DFT results

[r2SCAN+D3(BJ)] cubic MgAuSb (space group No. 216), (110) slab, 9.1 Å film: calculated band gap = 0.00 eV
[DFT (LDA)] Sc5AuCu4 (space group P4/mmm): calculated band gap = 0.00 eV
[HISS] orthorhombic Mg2ZnS2Se (space group No. 36), (100) slab, 17.9 Å film: calculated band gap = 4.30 eV
[HSEsol] tetragonal FeZn2 (space group No. 141), (001) slab, 5.4 Å film: calculated band gap = 0.00 eV